Simulation summary

When PrTiN₂ [Pmmn] is calculated with r²SCAN, the E_form is -1.68 eV per atom.
We ran HSE on MgHg₂Se₃ [Imm2] and found that its E_form is -0.68 eV per atom.
We ran r²SCAN on K₃Sr₃Zn [Imm2] and found that its E_form is 0.09 eV per atom.
We ran r²SCAN on LiBaScS3 [Cmcm] and found that its E_form is -2.15 eV per atom.